{"compound": "clean W(110)", "system": "ordered monolayer of the carboxylic acid C8H8O2 (R-COOH → RCOO* + ½ H2, R = benzyl), 4.04 molecules per nm², 2 per cell", "method": "optB88-vdW on rev-vdW-DF2 geometries", "remark": "this kind of calculation missed its lab check; such changes were mostly too negative; noisy by about 0.05 eV", "work function change upon coating [eV]": -1.77}
{"compound": "H/4H-SiC(0001) at a coverage of one H on every surface Si site", "system": "etch step (*C)3Si• + NF3(g) → (*C)3SiF + NF2(g) (the dangling bond taking F from NF3), 0.98 nm² cell", "method": "r2SCAN+rVV10", "remark": "on the hexagonally stacked one of this polytype's two terraces", "highest occupied level of the slab relative to the vacuum level before reaction [eV]": -5.37, "slab LUMO energy vs. vacuum before the reaction step [eV]": -3.63, "Δμ⊥ per cell (initial surface → TS, outward positive) [e Å]": 0.00}
{"compound": "reaction vtms* → Si(CH3)2(CHCH2)* + CH3* on Al/Cu-terminated η2-CuAl(001) (axes b < c < a)", "system": "vtms: vinyltrimethylsilane, SiC5H12", "method": "optB88-vdW//rev-vdW-DF2", "remark": "not checked against measurements", "reaction energy relative to isolated adsorbed species, without coadsorbate interactions [eV]": -0.22}
{"compound": "hydroxylated monoclinic ZrO2(001), with 7.5 bridging OH per nm²", "system": "etch step HCl(g) → Cl (on 1 Zr) + H (on 1 O) (HCl splitting its H-Cl bond, starting over Zr and O), 1.07 nm² cell", "method": "r2SCAN+rVV10", "remark": "charges from the smooth valence density", "Σq_Bader (gas-derived atoms, products adsorbed) [e]": -0.06}
{"compound": "gas-phase dissociative ionization e⁻ + TiEt4 → TiEt3⁺ (rearranged) + C2H5 + 2 e⁻", "method": "ωB97M-V//ωB97X-D3(BJ)", "remark": "not checked against measurements", "thermochemical threshold at 0 K [eV]": 8.00}
{"compound": "bare Mo(110)", "system": "band of the Pt-C stretch of CH3 bonded to Pt (mixed with the Pt-C stretch of CH3 bonded to two Mo and Pt; one mode per cell) at the reacting site after the step Pt(MeCp)Me3 → Pt(MeCp)Me2* + Me*, 1.1 nm² cell", "method": "rev-vdW-DF2", "remark": "not checked against measurements; other bonds also changed, which the equation doesn't show; the product may have lower forms", "infrared band strength per cell for out-of-plane polarisation [km/mol]": 1.4}
{"compound": "Ni (nickel)", "space_group": "Fm3̄m", "system": "diffusion of Ni-site Si via Ni vacancies, path: the lowest for long-range travel", "method": "PBEsol", "remark": "a rival form or path lies close; the same calculation in RPBE missed its lab check", "lowest eigenvalue of the saddle-point elastic dipole tensor relative to the orientation-averaged ground state (positive for lattice expansion) [eV]": -0.9, "second-largest eigenvalue of the migration dipole tensor P_sad − ⟨Pgs⟩, ground state averaged over its orientations, positive sign for dilation [eV]": 0.2, "largest eigenvalue of ΔPij = Pij(saddle) − ⟨Pij(ground state)⟩ averaged over orientations (positive for lattice expansion) [eV]": 7.7}
{"compound": "β-Si₃N₄(0001) surface terminated with 6.0 NH₂ and 6.0 NH per nm²", "system": "band of the rock of CH2 bonded to C and N (mixed with the rock of CH3 bonded to C; the lower in wavenumber of 2 such; one mode per cell) at the reacting site after the step N-Hf(NH2)(NEtMe)2* + NH3 → N-Hf(NH2)2(NEtMe)* + HNEtMe (earlier: Hf(NEtMe)4 binds at N-H and loses NEtMe as HNEtMe, then NH3 replaces the grafted group's NEtMe with NH2, releasing HNEtMe), 1.5 nm² cell", "method": "PBEsol", "remark": "such values missed their lab check in r2SCAN+rVV10; the product may have lower forms", "harmonic frequency [cm-1]": 770}
{"compound": "amorphous In-Ga-Zn oxide (In:Ga:Zn = 1:3:6)", "system": "Ga atom (bonded to 4 O; 3.68 Å from the defect) at an O vacancy holding one H (charge +1; as H on metal; the missing O was bonded to 1 Ga and 2 Zn; nearest metals Zn at 1.8 Å, Ga at 1.8 Å, Ga at 2.8 Å, Zn at 2.9 Å and Zn at 3.4 Å)", "method": "r2SCAN", "remark": "such values missed their lab check; a learned potential made the glass", "⁷¹Ga quadrupolar coupling constant C_Q [MHz]": 16.7, "asymmetry parameter η of the electric field gradient tensor": 0.71}
{"compound": "product complex of the gas-phase abstraction Sc(acac)3 + OH → Sc(CH3C(O)CHC(CH2)O)(acac)2 + H2O", "system": "doublet; acac: acetylacetonate", "method": "ωB97X-D3(BJ)", "r(C–H) of the scissile bond [Å]": 2.86, "MBO of the C–H bond that breaks in the reaction": 0.00, "O-H bond distance (bond that forms during the reaction) [Å]": 0.98, "O–H Mayer BO (bond made in the reaction)": 0.97}
{"compound": "the reaction SiH3CH3* → CH3* + SiH3* on Si-terminated IrSi(011) (axes b < a < c) precovered with 8.9 CH3 per nm²", "system": "1.57 nm² cell", "method": "rev-vdW-DF2", "remark": "this method missed its lab check on clean surfaces' barriers; the layer has a lower arrangement that the search missed; the barrier may be too high, as the path starts above the reactants' lowest state; counts from the reactant's rearranged layer; the top may be too high, as its layer is in a higher form than the reactant's; the barrier may be too low, as DFT didn't follow the whole path", "ETS − E(separately adsorbed products) [eV]": 2.68, "apparent activation energy relative to the gas-phase reactant [eV]": 2.64}
{"compound": "hydroxylated anatase TiO₂(001) at a terminal OH coverage of 4.7 nm⁻²", "system": "N atom (in C11H24N3Zr; bonded to 2 C and Zr; N-C 1.44 to 1.45 Å, N-Zr 2.11 Å) of reacted ZrCp(NMe2)3 (turned into C11H24N3Zr (with H from the slab, on O)), coverage 0.78 per nm²", "method": "HSE06 ΔSCF on r2SCAN+rVV10 geometries", "remark": "its lab check passed, but had no case like this; the real surface's full reconstruction is left out; other products may be lower", "N 1s binding energy (referenced to the vacuum level of the adsorbate-free surface, calibrated to one measured line) [eV]": 402.47}
{"compound": "a shorted capacitor of wurtzite AlN (0001) between Ru(0001) electrodes", "system": "8 cation planes thick, hcp Ru strained to fit the film, abrupt single-domain model, with 1 N added for each outermost cation at its top interface, polarized away from the top interface", "method": "HSE06 band edges on the r2SCAN+rVV10 line-up", "remark": "this method missed its lab check", "n-type Schottky barrier with polarisation pointing away from the interface [eV]": 3.42, "EC − EF at the interface that the polarisation points towards [eV]": 3.31, "Schottky barrier for holes ΦBp (P away from the contact) [eV]": 2.25, "hole barrier height for polarization directed toward the interface [eV]": 2.36}
{"compound": "gaseous ScEt2(OH)", "system": "name: diethyl(hydroxo)scandium", "method": "ωB97X-D3(BJ)", "zero-point energy correction [eV]": 3.765}
{"compound": "CH₃CH(CH₃)NCHCH₃ on Co/Si-terminated CoSi₂(110)", "method": "rev-vdW-DF2", "shortest C–Si bond length between adsorbate and surface [Å]": 1.95, "shortest N–Si bond length between adsorbate and surface [Å]": 1.75, "C-C bond length of the adsorbed species [Å]": 1.53, "longest carbon-nitrogen bond length in the adsorbate [Å]": 1.49}
{"compound": "Pt(cyclo[C(CH2)CHCHCHCH])(CH3)3 adsorbed on Pt(111)", "method": "rev-vdW-DF2", "remark": "an adsorbate's ring lies on the surface, and has nearly left its metal", "net Bader charge of the adsorbate [e]": 0.31, "adsorption-induced work function shift Δφ for a surface area of 1.69 nm² per adsorbate [eV]": -1.10, "maximum harmonic vibrational wavenumber of the adsorbate [cm-1]": 3078}
{"compound": "amorphous Si₂N₂O whose surface holds 1.7 NH₂, 3.4 OH and 3.4 NH per square nanometre", "system": "recoil ejection of O from the surface, kick along the outward normal to the O atom, which has 2 O-Si bonds to the surface and lies 2.79 Å below the highest atom, 1.18 nm² cell at 0 K, one trajectory after a recoil of 17.06 eV", "method": "r2SCAN molecular dynamics", "remark": "a learned potential made the glass", "out-of-plane kinetic energy of the oxygen atom at 3.79 fs [eV]": 16.02, "out-of-plane kinetic energy of the oxygen atom at 7.83 fs [eV]": 12.73, "out-of-plane kinetic energy of the oxygen atom at 11.72 fs [eV]": 8.38, "out-of-plane kinetic energy of the oxygen atom at 17.81 fs [eV]": 4.30, "out-of-plane kinetic energy of the oxygen atom at 25.45 fs [eV]": 3.34, "out-of-plane kinetic energy of the oxygen atom at 33.88 fs [eV]": 2.73}
{"compound": "gas-phase protolysis MoO2(acac)2 + (CH3)3CNH2 → MoO2((CH3)3CNH)(acac) + Hacac", "system": "Hacac: acetylacetone (enol), acac: acetylacetonate", "method": "transition-state theory with Eckart tunneling on PW6B95-D3(BJ)//ωB97X-D3(BJ)", "remark": "the same calculation in ωB97M-V missed its lab check on rates", "log₁₀[k∞(100 °C)/(cm³ molec⁻¹ s⁻¹)]": -19.2, "log₁₀[k∞(200 °C)/(cm³ molec⁻¹ s⁻¹)]": -18.6, "log₁₀[k∞(300 °C)/(cm³ molec⁻¹ s⁻¹)]": -18.2, "log₁₀[k∞(400 °C)/(cm³ molec⁻¹ s⁻¹)]": -17.9}
{"compound": "hexagonal La2O3", "space_group": "P-3m1", "system": "Hf on La's site next to a vacancy of La, charge -3, spin 1/2, about C1 symmetry, nucleus: La with 7 O at 2.32 to 2.76 Å, 3.86 Å from the atom with the most spin", "method": "DD-PBE0 on HSE06 geometries", "remark": "not fully relaxed; probably depends on the cell's size", "spin density integrated over the atom's Voronoi cell [electrons]": 0.005}
{"compound": "Ir (iridium)", "space_group": "Fm3̄m", "system": "Co solute atom at the (111) surface, unreconstructed, with the B step (close-packed, with a triangular microfacet), on the vicinal (332) surface with terraces 12.5 Å wide, one Co per 8.1 Å of step, with Co in place of a step-edge Ir atom", "method": "PBEsol", "z − z(unrelaxed step edge) [Å]": -0.19, "lateral offset from the unrelaxed step edge toward the lower terrace [Å]": -0.19, "minimum Co-Ir distance [Å]": 2.48}
{"compound": "formation of Ni(NH₂)₂Cl₂ from NiCl₂ and N₂H₄ by gas-phase oxidative addition", "method": "transition-state theory with Eckart tunneling on PBE0-D3(BJ)//ωB97X-D3(BJ)", "remark": "the same calculation in ωB97M-V missed its lab check on rates; spin-contaminated; needs a change of spin, so may be far slower; may be far slower at low pressure; the pair may be trapped as a complex", "common logarithm of the limiting high-pressure second-order rate constant in cm³/(molecule·s) at 100 °C via the triplet pathway": -24.9, "common logarithm of the limiting high-pressure second-order rate constant in cm³/(molecule·s) at 200 °C via the triplet pathway": -22.2, "common logarithm of the limiting high-pressure second-order rate constant in cm³/(molecule·s) at 300 °C via the triplet pathway": -20.4, "common logarithm of the limiting high-pressure second-order rate constant in cm³/(molecule·s) at 400 °C via the triplet pathway": -19.1}
{"compound": "alpha-aluminum oxide", "system": "defect pair of a C substitutional on O and Cu in an interstitial position, in its lowest form at each charge", "method": "HSE06", "remark": "not checked against measurements", "ΔE^f (q = -1, EF = Ev, hydrostatic, ΔV/V0 = -1.5%) [meV]": 445, "ΔE^f (q = -1, EF = Ev, hydrostatic, ΔV/V0 = +1.5%) [meV]": -437, "strain-induced shift in formation energy under -2% in-plane biaxial strain on (001), q = -1, EF = E_VBM [meV]": 685, "strain-induced shift in formation energy under +2% in-plane biaxial strain on (001), q = -1, EF = E_VBM [meV]": -897, "E_form(ε = -1%) − E_form(ε = 0), uniaxial σ ∥ [100], q = -1, EF = EV, lowest-energy orientation [meV]": 105, "E_form(ε = +1%) − E_form(ε = 0), uniaxial σ ∥ [100], q = -1, EF = EV, lowest-energy orientation [meV]": -178}
{"compound": "α-cristobalite SiO₂(101) surface with 4.9 single silanol groups/nm²", "system": "reaction O-Si(OH)(OEt)2* + H2O → O-Si(OH)2(OEt)* + EtOH (co-reactant's ligand exchange; following O-H* + Si(OEt)4 → O-Si(OEt)3* + EtOH and then O-Si(OEt)3* + H2O → O-Si(OH)(OEt)2* + EtOH; the grafted Si is bonded to one O of the surface), 1.63 nm² cell", "method": "transition-state theory on r2SCAN+rVV10", "remark": "this method missed its lab check on barriers; a higher saddle may lie on the way", "log10 k for the surface reaction of the adsorbed reactant (k in s⁻¹, 300 °C)": 2.0, "log10 k for the surface reaction of the adsorbed reactant (k in s⁻¹, 400 °C)": 3.4}
{"compound": "Si–O bond cleavage in Si(OSiH₃)F₂-OSiH₃ (a cluster model of SiO₂) by H₃PO₄ in aqueous solution", "system": "1 further explicit water, etchant at 1 mol/L, associative path", "method": "r2SCAN-D4/SMD//B3LYP-D4", "remark": "this method missed its lab check", "Gibbs free energy of activation ΔG‡ at 25 °C for the greatest climb from the reactants or any previously reached minimum [kJ mol⁻¹]": 46.0, "per-bond log10 TST rate (rate in s⁻¹) for 1 M etchant at T = 25 °C": 4.7}